Simulation summary

## Hf4PtRh intermetallic (P4/mmm, no. 123)
DFT-HSE06 results
density of states within about 0.2 eV of the Fermi energy: 0.603 states/eV per atom

## VCo intermetallic (Pm-3m, no. 221)
HSEsol results
density of states within about 0.2 eV of the Fermi energy: 0.247 states/eV per atom
spin polarization around the Fermi energy: 58.19 %
maximum local spin moment: 1.809 μ_B

## TaAl intermetallic (P21/m, no. 11)
DFT-r2SCAN results
density of states within about 0.2 eV of the Fermi energy: 0.433 states/eV per atom
avg. Fermi velocity vF: 4.738 10⁵ m/s
G_Hill: 62.82 GPa
VRH-averaged elastic modulus E: 167.2 GPa
VRH Poisson's ratio: 0.331
isotropic aggregate VP: 4.885 km s⁻¹

## Sn2GeSi5 (P3m1), -1.6% biaxial strain in the (0001) plane
DFT-r2SCAN results
density of states within about 0.2 eV of the Fermi energy: 0.075 states/eV per atom
strain-induced change in total energy: 6.851 meV/atom
average of the two in-plane principal stresses (tension taken as positive): -2.936 GPa

## PtAu intermetallic (P4/nmm, no. 129)
SG4 results
density of states within about 0.2 eV of the Fermi energy: 0.979 states/eV per atom
avg. Fermi velocity vF: 3.830 10⁵ m/s
intraband plasma frequency ωp (isotropic average): 5.885 eV
ab-plane unscreened plasma frequency: 6.337 eV
Drude plasma energy ħω_p along the c axis: 4.857 eV
product of resistivity and electron mean free path, averaged over directions: 7.835 10⁻¹⁶ Ω m²

## ZnYScAl intermetallic (F-43m, no. 216)
DFT-PBEsol results
density of states within about 0.2 eV of the Fermi energy: 0.622 states/eV per atom
avg. Fermi velocity vF: 3.436 10⁵ m/s
G_Hill: 43.52 GPa
VRH-averaged elastic modulus E: 109.1 GPa
elastic tensor component C11: 101.0 GPa
elastic tensor component C12: 59.99 GPa

## RbSrMgIn intermetallic (F-43m, no. 216), constrained to the BaSrMgIn lattice
DFT (LDA) results
density of states within about 0.2 eV of the Fermi energy: 0.935 states/eV per atom
avg. Fermi velocity vF: 3.907 10⁵ m/s

## HfFeIrZn intermetallic (F-43m, no. 216), constrained to the TiFeIrZn lattice
MS-B86bl results
density of states within about 0.2 eV of the Fermi energy: 0.914 states/eV per atom
avg. Fermi velocity vF: 2.728 10⁵ m/s
spin polarization around the Fermi energy: -56.39 %
maximum local spin moment: 0.663 μ_B

## MgPbSi2Sb4 (I-4, no. 82)
DFT-HSE06 results
density of states within about 0.2 eV of the Fermi energy: 0.092 states/eV per atom

## yttrium lanthanum silicide (Y2LaSi6) (P6/mmm, no. 191), constrained to the Ca2LaSi6 lattice
OFR2 results
remark: doubtful
density of states within about 0.2 eV of the Fermi energy: 0.550 states/eV per atom

## SrMg2Sn2 intermetallic (I4/mmm, no. 139), +2.4% [110] uniaxial strain
DFT-PBEsol results
density of states within about 0.2 eV of the Fermi energy: 0.368 states/eV per atom
strain-induced change in total energy: 1.989 meV/atom
stress along the uniaxial loading direction (positive for tension): 0.977 GPa

## Ta2V intermetallic (P4/nmm, no. 129)
DFT-HSE06 results
density of states within about 0.2 eV of the Fermi energy: 1.030 states/eV per atom

## tin carbide (Sn5C) (P3m1, no. 156)
WC results
density of states within about 0.2 eV of the Fermi energy: 0.277 states/eV per atom

## BaY4Ca (P4/mmm)
SCAN+rVV10 results
density of states within about 0.2 eV of the Fermi energy: 1.925 states/eV per atom

## Ta2VCo2Ni intermetallic (C2/m, no. 12)
r2SCAN+rVV10 results
density of states within about 0.2 eV of the Fermi energy: 0.941 states/eV per atom

## magnesium nickel sulfide (MgNi3S4) (P-43m, no. 215), +3% shear, axes [001] and [110]
DFT-HSE06 results
density of states within about 0.2 eV of the Fermi energy: 0.539 states/eV per atom
strain-induced change in total energy: 0.475 meV/atom
shear stress component: 0.356 GPa

## ZnSbTe (Pmn21, no. 31)
AM05 results
density of states within about 0.2 eV of the Fermi energy: 0.387 states/eV per atom

## YRuCu (Imma), -1% biaxial strain in the (001) plane
N12 results
density of states within about 0.2 eV of the Fermi energy: 0.608 states/eV per atom

## Rb2InBi intermetallic (Cmcm, no. 63), constrained to the Rb2AuBi lattice
DFT-r2SCAN results
density of states within about 0.2 eV of the Fermi energy: 0.982 states/eV per atom

## copper sulfide (Cu3S2) (R32, no. 155)
SCAN results
remark: doubtful: the average over energy may be far from the value at the Fermi level itself, and can even change the other way
density of states within about 0.2 eV of the Fermi energy: 0.990 states/eV per atom

## Ti4AuZn intermetallic (P4/mmm, no. 123), constrained to the Ti4NiZn lattice
optB88-vdW results
density of states within about 0.2 eV of the Fermi energy: 0.690 states/eV per atom

## SrCaCu2Ga2 intermetallic (P-3m1, no. 164)
DFT-r2SCAN results
density of states within about 0.2 eV of the Fermi energy: 0.639 states/eV per atom
intraband plasma frequency ωp (isotropic average): 5.466 eV
ab-plane unscreened plasma frequency: 6.140 eV
Drude plasma energy ħω_p along the c axis: 3.774 eV
product of resistivity and electron mean free path, averaged over directions: 11.39 10⁻¹⁶ Ω m²
ρ0λ within the basal plane: 9.160 10⁻¹⁶ Ω m²

## TiTa2 intermetallic (I4/mmm, no. 139), constrained to the TiV2 lattice
DFT-r2SCAN results
density of states within about 0.2 eV of the Fermi energy: 1.460 states/eV per atom
avg. Fermi velocity vF: 4.329 10⁵ m/s
intraband plasma frequency ωp (isotropic average): 8.378 eV
ab-plane unscreened plasma frequency: 8.819 eV
Drude plasma energy ħω_p along the c axis: 7.418 eV
product of resistivity and electron mean free path, averaged over directions: 3.770 10⁻¹⁶ Ω m²

## YAgO (P4/nmm)
BLYP results
density of states within about 0.2 eV of the Fermi energy: 0.141 states/eV per atom

## Mo5Al intermetallic (Cmmm, no. 65)
DFT-r2SCAN results
density of states within about 0.2 eV of the Fermi energy: 0.905 states/eV per atom

## ScTe (P63/mmc), at 1.5 GPa
DFT-HSE06 results
density of states within about 0.2 eV of the Fermi energy: 0.417 states/eV per atom

## lutetium oxide (LuO3) (Cmcm, no. 63)
DFT-HSE06 results
density of states within about 0.2 eV of the Fermi energy: 0.318 states/eV per atom

## strontium titanium antimonide (SrTiSb) (I4/mmm, no. 139), under biaxial strain of +0.5% in the (110) plane
r2SCAN+SOC results
density of states within about 0.2 eV of the Fermi energy: 0.951 states/eV per atom
strain-induced change in total energy: 0.455 meV/atom
average of the two in-plane principal stresses (tension taken as positive): 0.518 GPa

## Ca3Al4Sn2 intermetallic (P-62m, no. 189)
DFT-PBEsol results
remark: doubtful
density of states within about 0.2 eV of the Fermi energy: 0.316 states/eV per atom

## Fe2Pd4CuPt intermetallic (Cmmm, no. 65), at 8 GPa
DFT-PBEsol results
density of states within about 0.2 eV of the Fermi energy: 0.680 states/eV per atom
spin polarization around the Fermi energy: -34.38 %
maximum local spin moment: 3.189 μ_B

## Pd3In (Pmm2)
DFT (LDA) results
density of states within about 0.2 eV of the Fermi energy: 0.537 states/eV per atom
avg. Fermi velocity vF: 3.928 10⁵ m/s

## NbMo intermetallic (Fd-3m, no. 227), constrained to the VMo lattice
PBEsol+SOC results
density of states within about 0.2 eV of the Fermi energy: 0.560 states/eV per atom
avg. Fermi velocity vF: 8.943 10⁵ m/s